{"compound": "Na3Sr7Pt2", "space_group": "Cmmm", "method": "r²SCAN", "5d orbital population per Pt atom (occupied states)": 9.6, "centroid of the occupied Pt 5d PDOS (E_F = 0) [eV]": -3.12}
{"compound": "Bi2Cu2InO4S2", "space_group": "I4/mmm", "method": "r²SCAN+rVV10", "energy width ΔE of the hyperbolic window [eV]": 0.52, "avg. Im ε_inter for λ from 800 to 2500 nm": 1.2}
{"compound": "CaYNiO4", "space_group": "I4mm", "method": "HSE06", "calculated spin-resolved band gap (one channel) [eV]": 3.52}
{"compound": "Sc12Ni6P", "space_group": "Im-3", "method": "r²SCAN", "electric field gradient V_zz at Sc [×10²¹ V/m²]": -2.82, "scandium electric field gradient (EFG) asymmetry parameter": 0.90, "magnitude of e²qQ/h at the Sc site [MHz]": 15.0, "highest NQR transition frequency for Sc [MHz]": 2.93, "electric field gradient V_zz at Ni [×10²¹ V/m²]": -8.97, "nickel electric field gradient (EFG) asymmetry parameter": 0.85}
{"compound": "RbSnCl2F", "space_group": "P2_1/m", "method": "HSE06", "calculated bandgap [eV]": 3.95}
{"compound": "Ba4SrAu2O8", "space_group": "I4/mmm", "method": "r²SCAN", "average electron effective mass [m₀]": 0.68}
{"compound": "Ca2AgZn3Ge4", "space_group": "P-4m2", "method": "r²SCAN", "electric field gradient V_zz at Ca [×10²¹ V/m²]": 0.92, "calcium electric field gradient (EFG) asymmetry parameter": 0.40, "magnitude of e²qQ/h at the Ca site [MHz]": 0.909, "highest NQR transition frequency for Ca [MHz]": 0.192, "electric field gradient V_zz at Ag [×10²¹ V/m²]": -3.03, "silver electric field gradient (EFG) asymmetry parameter": 0.00}
{"compound": "Bi2Te3-type In2Te3", "space_group": "R-3m", "method": "r²SCAN+rVV10", "avg. Im ε_inter for λ from 800 to 2500 nm": 11}
{"compound": "LaCe2UO8", "space_group": "Pmmm", "method": "r²SCAN+U", "cell volume per atom [Å³/atom]": 13.7}
{"compound": "Ag3PuBr2F6", "space_group": "C2/m", "method": "HSE06", "calculated E_g (direct) [eV]": 0.59}
{"compound": "ThBrF3", "space_group": "Pnma", "method": "r²SCAN", "average Bader charge of Th [e]": 2.96, "average Bader charge of Br [e]": -0.63, "average Bader charge of F [e]": -0.78}
{"compound": "HfNiSb", "space_group": "P-6m2", "method": "r²SCAN", "5p orbital population per Sb atom (occupied states)": 3.7, "centroid of the occupied Sb 5p PDOS (E_F = 0) [eV]": -4.36}
{"compound": "Na5Nd4Ge4O16F", "space_group": "I-4", "method": "r²SCAN", "elastic modulus c16 [GPa]": -0.7}
{"compound": "NdYBr3", "space_group": "C2/m", "method": "r²SCAN+rVV10", "electron DOS mass m_de [m₀]": 4.1, "300 K effective density of conduction-band states N_C [cm⁻³]": 2.1e+20, "energy separation to the next conduction band [eV]": 0.02, "hole eff. mass [m₀]": 2.9, "m*_DOS,h [m₀]": 6.4, "300 K effective density of valence-band states N_V [cm⁻³]": 4.1e+20}
{"compound": "Ba2AgUO6", "space_group": "C2/m", "method": "r²SCAN", "average electron effective mass [m₀]": 10.00}
{"compound": "Rb6SeBr2Cl2", "space_group": "C2/m", "method": "r²SCAN+rVV10", "electron m* at 5° relative to the a axis [m₀]": 0.51, "electron m* at 5° relative to the a–b plane normal [m₀]": 0.52, "electron m* (∥ b) [m₀]": 0.56}